r2SCAN+rVV10 predicts that a parallel bilayer of WS2 with its upper layer shifted 5/12 of the cell's long diagonal from AbA AbA stacking (at +4% biaxial strain, sites lettered from the bottom, anions in capitals, AbA BcB is at 1/3) (remark: not checked against measurements) has a stacking energy relative to AbA BcB of 9.20 meV per unit cell, a vertical distance between the nearest atomic planes of adjacent layers of 3.146 Å and a potential step (top vacuum minus bottom vacuum) of -41.7 mV. r2SCAN+rVV10 predicts that a bilayer of WSSe (Se-W-S from the bottom) on WSe2 midway between AbA BcB and AbA CaC stacking (sites lettered from the bottom, anions in capitals, strained to a common lattice) (remark: not checked against measurements) has a stacking energy relative to AbA BcB of 13.50 meV per unit cell, a vertical distance between the nearest atomic planes of adjacent layers of 3.409 Å and a potential step (top vacuum minus bottom vacuum) of -701.3 mV. r2SCAN+rVV10 predicts that a parallel bilayer of H-MoTe2 with its upper layer shifted 1/6 of the cell's long diagonal from AbA AbA stacking (at -4% biaxial strain, sites lettered from the bottom, anions in capitals, AbA BcB is at 1/3) (remark: not checked against measurements) has a stacking energy relative to AbA BcB of 43.35 meV per unit cell, a vertical distance between the nearest atomic planes of adjacent layers of 4.007 Å and a potential step (top vacuum minus bottom vacuum) of -5.3 mV. optB86b-vdW predicts that bilayer MoS2 (0° twist, halfway between AbA BcB and AbA CaC) (biaxial strain of -2%, stacking sequence read from the bottom up, capital letters denote anions) (remark: not checked against measurements; sensitive to the choice of valence shells) has a stacking energy relative to AbA BcB of 14.10 meV per unit cell and a vertical distance between the nearest atomic planes of adjacent layers of 3.186 Å. r2SCAN+rVV10 gives a parallel bilayer of H-WTe2 on H-MoTe2 in AbA AbA stacking (anion positions in capital letters, lowest plane first, strained to remove the lattice mismatch) (remark: not checked against measurements) a stacking energy relative to AbA BcB of 80.98 meV per unit cell, a vertical distance between the nearest atomic planes of adjacent layers of 4.265 Å and a potential step (top vacuum minus bottom vacuum) of 18.3 mV. HSE06-D3(BJ) on r2SCAN+rVV10 geometries predicts that a bilayer of WSSe (S-W-Se from the bottom) on MoSSe (S-Mo-Se from the bottom) in AbA CaC stacking (anion positions in capital letters, lowest plane first, strained to remove the lattice mismatch) (remark: not checked against measurements; sensitive to the layer spacing, which this method didn't relax) has a stacking energy relative to AbA BcB of 8.95 meV per unit cell. r2SCAN+rVV10 gives a two-layer MoSe2/MoSSe heterostack (bottom to top: MoSe2, then S-Mo-Se, on sites AbA CaC) (anion positions in capital letters, lowest plane first, strained to remove the lattice mismatch) (remark: not checked against measurements) a stacking energy relative to AbA BcB of 5.50 meV per unit cell, a vertical distance between the nearest atomic planes of adjacent layers of 3.181 Å, a potential step (top vacuum minus bottom vacuum) of 695.8 mV, a frequency of the shearing vibration between rigid layers of 16.8 cm^-1, an interlayer breathing mode of rigid layers of 30.4 cm^-1 and an areal density of electrons transferred from the bottom to the top layer of 1.22 ×10¹² cm⁻². r2SCAN+rVV10 predicts that a parallel bilayer of WS2 on MoS2 in AbA AbA stacking (anion positions in capital letters, lowest plane first, strained to remove the lattice mismatch) (remark: not checked against measurements) has a stacking energy relative to AbA BcB of 66.45 meV per unit cell, a vertical distance between the nearest atomic planes of adjacent layers of 3.719 Å and a potential step (top vacuum minus bottom vacuum) of 13.4 mV. r2SCAN+rVV10 gives a bilayer of WSSe (S-W-Se from the bottom) on MoSe2 with its upper layer shifted 7/12 of the cell's long diagonal from AbA AbA stacking (sites lettered from the bottom, anions in capitals, strained to a common lattice, AbA BcB is at 1/3) (remark: not checked against measurements) a stacking energy relative to AbA BcB of 12.13 meV per unit cell, a vertical distance between the nearest atomic planes of adjacent layers of 3.243 Å and a potential step (top vacuum minus bottom vacuum) of 703.7 mV. r2SCAN+rVV10 predicts that a bilayer of H-MoSTe (Te-Mo-S from the bottom) on WSe2 with its upper layer shifted 5/6 of the cell's long diagonal from AbA AbA stacking (sites lettered from the bottom, anions in capitals, strained to a common lattice, AbA BcB is at 1/3) (remark: not checked against measurements) has a stacking energy relative to AbA BcB of 36.88 meV per unit cell, a vertical distance between the nearest atomic planes of adjacent layers of 3.815 Å and a potential step (top vacuum minus bottom vacuum) of -1456.4 mV. DFT (LDA) predicts that parallel-stacked bilayer MoSe2 in AbA AbA registry (biaxial strain of +1%, stacking sequence read from the bottom up, capital letters denote anions) (remark: not checked against measurements) has a stacking energy relative to AbA BcB of 78.62 meV per unit cell and a vertical distance between the nearest atomic planes of adjacent layers of 3.798 Å. r2SCAN+rVV10 predicts that a parallel bilayer of WSe2 in AbA AbA stacking (at -2% biaxial strain, sites lettered from the bottom, anions in capitals) (remark: not checked against measurements) has a stacking energy relative to AbA BcB of 64.31 meV per unit cell and a vertical distance between the nearest atomic planes of adjacent layers of 3.865 Å. HSE06-D3(BJ) on r2SCAN+rVV10 geometries predicts that a bilayer of WSSe (S-W-Se from the bottom) in AbA CaC stacking (stacking listed bottom to top, anions in uppercase) (remark: not checked against measurements; sensitive to the layer spacing, which this method didn't relax) has a stacking energy relative to AbA BcB of 10.98 meV per unit cell. DFT (LDA) gives a bilayer of H-MoSTe (S-Mo-Te from the bottom) on MoSe2 in AbA AbA stacking (sites lettered from the bottom, anions in capitals, strained to a common lattice) (remark: not checked against measurements) a stacking energy relative to AbA BcB of 89.66 meV per unit cell, a vertical distance between the nearest atomic planes of adjacent layers of 3.682 Å and a potential step (top vacuum minus bottom vacuum) of 1350.5 mV. DFT (LDA) gives an R-stacked MoSe2(top)/WSe2(bottom) bilayer in the AbA CaC registry (anion positions in capital letters, lowest plane first, strained to remove the lattice mismatch) (remark: not checked against measurements) a stacking energy relative to AbA BcB of 1.74 meV per unit cell, a vertical distance between the nearest atomic planes of adjacent layers of 3.063 Å, a potential step (top vacuum minus bottom vacuum) of 22.8 mV, a frequency of the shearing vibration between rigid layers of 18.0 cm^-1 and an interlayer breathing mode of rigid layers of 27.9 cm^-1. HSE06-D3(BJ) on r2SCAN+rVV10 geometries gives a bilayer of H-WSTe (S-W-Te from the bottom) on WSe2 in AbA AbA stacking (anion positions in capital letters, lowest plane first, strained to remove the lattice mismatch) (remark: not checked against measurements; sensitive to the layer spacing, which this method didn't relax) a stacking energy relative to AbA BcB of 150.84 meV per unit cell. r2SCAN+rVV10 gives a bilayer of MoSSe (Se-Mo-S from the bottom) on MoSSe (S-Mo-Se from the bottom) with its upper layer shifted 5/12 of the cell's long diagonal from AbA AbA stacking (sites lettered from the bottom, anions in capitals, AbA BcB is at 1/3) (remark: not checked against measurements) a stacking energy relative to AbA BcB of 7.47 meV per unit cell, a vertical distance between the nearest atomic planes of adjacent layers of 3.367 Å and a potential step (top vacuum minus bottom vacuum) of -23.1 mV.